Task: estimate the BEEF-vdW against the same structure relaxed again result for Ta₅Rh in Cmmm (compare: structure).
Answer: energy in BEEF-vdW above the lower structure in its try's report 27 meV per atom